Crystal & Method & Result \\
\hline
cubic silicon (110) on tetragonal Ba$_{4}$Sb$_{2}$O (001), coincidence cell 2 & r²SCAN+rVV10 with HSE06 band edges & E$_{v}$(Si) - E$_{v}$(Ba$_{4}$Sb$_{2}$O) 0.463 eV; E$_{c}$(Si) - E$_{c}$(Ba$_{4}$Sb$_{2}$O) 0.623 eV \\
cubic strontium titanate (100) on tetragonal Hg$_{2}$GeSe$_{4}$ (001) & r²SCAN+rVV10 with HSE06 band edges & E$_{v}$(SrTiO$_{3}$) - E$_{v}$(Hg$_{2}$GeSe$_{4}$) -1.05 eV; E$_{c}$(SrTiO$_{3}$) - E$_{c}$(Hg$_{2}$GeSe$_{4}$) 1.17 eV \\